Simulation summary

Within r²SCAN+rVV10, intermetallic Ca2Bi3 [Pnna, no. 52] is found to have a ρλ product along the least favorable axis of 82.5 ×10⁻¹⁶ Ω m².
Within r2SCAN, intermetallic ZnGa12Al7 [R-3, no. 148] is found to have a ρλ product along the least favorable axis of 11.6 ×10⁻¹⁶ Ω m².
TaPt9In2 [P4/mmm] was studied in r2SCAN, where its ρλ product along the least favorable axis equals 26.1 ×10⁻¹⁶ Ω m².
Within r2SCAN, Sc8As3Te4S [R-3m, no. 166] is found to have a ρλ product along the least favorable axis of 47.3 ×10⁻¹⁶ Ω m².
the barium magnesium silicide BaMg2Si2 [I4/mmm, no. 139] was studied in r2SCAN, where its ρλ product along the least favorable axis equals 77.4 ×10⁻¹⁶ Ω m².
Within r2SCAN, intermetallic Ba3Cu2Ag4 [C2/m, no. 12] is found to have a ρλ product along the least favorable axis of 33.0 ×10⁻¹⁶ Ω m².
NiPt [Pmc21] was studied in r2SCAN, where its ρλ product along the least favorable axis equals 11.8 ×10⁻¹⁶ Ω m² and its degree of transport spin polarisation equals 37 %.
the lanthanum ruthenium boride LaRu3B2 [P6/mmm, no. 191] was studied in r2SCAN, where its ρλ product along the least favorable axis equals 11.9 ×10⁻¹⁶ Ω m².
Within r2SCAN, intermetallic NbZn2Ga [P4/mmm, no. 123] is found to have a ρλ product along the least favorable axis of 18.3 ×10⁻¹⁶ Ω m².
Ba8Pd2In3 [C2/m] was studied in r2SCAN, where its ρλ product along the least favorable axis equals 51.4 ×10⁻¹⁶ Ω m² and its degree of transport spin polarisation equals -13 %.
Within r2SCAN, intermetallic Ta2NbMn9 [P1, no. 1] is found to have a ρλ product along the least favorable axis of 30.0 ×10⁻¹⁶ Ω m² and a degree of transport spin polarisation of -13 %.
the zirconium bismuth sulfide Zr2BiS [R3m, no. 160] was studied in r2SCAN, where its ρλ product along the least favorable axis equals 16.9 ×10⁻¹⁶ Ω m².
Within r2SCAN, Ag2BrF2 [Immm] is found to have a ρλ product along the least favorable axis of 245 ×10⁻¹⁶ Ω m².
Within r2SCAN, intermetallic LaMg11Pt [C2/m, no. 12] is found to have a ρλ product along the least favorable axis of 19.5 ×10⁻¹⁶ Ω m².
intermetallic Fe3Rh2Ir6 [P-1, no. 2] was studied in r2SCAN, where its ρλ product along the least favorable axis equals 19.8 ×10⁻¹⁶ Ω m².
intermetallic TiBi [P4/nmm, no. 129] was studied in r²SCAN+rVV10, where its ρλ product along the least favorable axis equals 72.6 ×10⁻¹⁶ Ω m².